Calculated properties

| Crystal | Case | Theory | Remark | Result |
|---|---|---|---|---|
| interstitial C at the asymmetric 52.2° grain boundary (3 -4 0)/(2 -11 10) (Σ75) in CsCl-type RuAl | site ranked 1 of 125 from the most stable by a learned potential, 0.75 solute atoms per nm² | LAK + Landauer transport | the same calculation in r2SCAN missed its lab check on pure metals' clean boundaries | impurity-induced excess boundary resistance (resistance × area) 0.207 fΩ m²; ASR (area-specific resistance) 1.62 fΩ m²; average probability that an electron coming from the (3 -4 0) grain is reflected 68.6 %; average probability that an electron coming from the (2 -11 10) grain is reflected 68.8 %; area-normalized Landauer conductance 0.4242 ×10¹⁵ S/m² |
| Ru(MeCp) adsorbed on Ru(0001) | - | r2SCAN+rVV10//rev-vdW-DF2 | the same calculation in rev-vdW-DF2 missed its lab check | formation energy relative to Ru(s), CH4(g) and H2(g) 5.89 eV |